1. BeInAlTe4 (#82): HSE computed smallest direct band-gap energy Eg,dir 1.93 eV, theoretical density 5.12 g cm⁻³
2. NiCoOF3 (Pmn21): r2SCAN+U maximum on-site magnetic moment 2.83 Bohr magnetons, magnetisation μ0M 0.00 T, energy advantage of parallel spin alignment over the best alternative arrangement -141.9 meV per magnetic atom
3. Mo4FeNiB4 (#128): r²SCAN volume per atom 10.4 Å³ per atom
4. BeB2O4 (#31): GGA-PBE volume per atom 7.2 Å³ per atom
5. Rb2PtAs2 (#63): r²SCAN theoretical density 5.18 g cm⁻³, decomposition energy ΔEd (compound minus competing phases) -13 meV atom⁻¹, cohesive energy Ec 3.20 eV per atom
6. TlAg5Se3 (#125): r²SCAN volume per atom 22.1 Å³ per atom
7. NaTl2YF6 (Fm-3m): r²SCAN computed Eg 4.97 eV
8. CsVMoCl6 (#156): r2SCAN+rVV10 volume per atom 29.2 Å³ per atom
9. LiVSiO5 (#11): HSE computed Eg 3.56 eV
10. CoV2O6 (I4/mmm): r2SCAN+U theoretical density 1.74 g cm⁻³
11. Mn3AlC (#221): r²SCAN E_f -0.18 eV per atom
12. C14 Ta2Ni3Si: r²SCAN G 129.8 GPa, Young's modulus of elasticity 330 GPa